DFT results

Calculations on C₈H₆ClNO₄ [P1̄, No. 2] with r2SCAN+rVV10 yield a number of electrons in occupied 2p states per N atom of 1.9, an occupied N 2p band center relative to the valence band maximum of -7.27 eV, a number of electrons in occupied 3p states per Cl atom of 5.0 and an occupied Cl 3p band center relative to the valence band maximum of -2.54 eV.

With DFT-r2SCAN, we obtain for BaAt₂O₇H₂ [C2/c, No. 15] a number of electrons in occupied 1s states per H atom of 0.4 and an occupied H 1s band center relative to the valence band maximum of -6.72 eV.